Q: What does r2SCAN give for BaNiGe2 [Cmcm]?
A: The θ_D from elastic constants is 279.2 K.